cubic ZnSe, Hᵢ–Li_{Zn} complex, charge 0, atom: Se with 1 H at 1.47 Å and 3 Zn at 2.52 Å, 1.5 Å from the defect by HSE06 ΔSCF on r2SCAN geometries (remark: such values missed their lab check, which had only other elements) -> core-level Se 3d binding-energy shift (relative to the perfect crystal) 1.12 eV
2H-WSe₂, Hᵢ–Nb_{W} complex, 2H polytype, at the measured lattice, charge 0, atom: Se with 2 W at 2.53 Å and 1 Nb at 2.55 Å, 2.6 Å from the defect by HSE06 ΔSCF on r2SCAN geometries (remark: such values missed their lab check, which had only other elements) -> core-level Se 3d binding-energy shift (relative to the perfect crystal) -0.25 eV